Simulation summary

Formula; Space group; Theory; Arithmetic mean of the Voigt and Reuss shear moduli [GPa]; Polycrystalline Young's modulus (Hill) [GPa]; c11 [GPa]; c12 [GPa]; c13 [GPa]; c33 [GPa]
Y2GaN3; I4/mmm; PET-OMat-S (machine-learned potential); 97.47; 238.4; 274.6; 43.88; 98.05; 265.4
Hf2ZrSSe5; P3m1; PET-OMat-S+D3(BJ) (machine-learned potential); 28.41; 69.11; 121.5; 28.11; 12.63; 51.67